GGA-PBE run on WVO4 (space group P2_1/c, No. 14), +0.8% biaxial strain parallel to (010) finished: mean atomic volume = 11.1 A^3/atom
GGA-PBEsol run on Zn6S5Se (space group P3m1, No. 156), -0.75% biaxial strain parallel to (0001) finished: mean atomic volume = 19.5 A^3/atom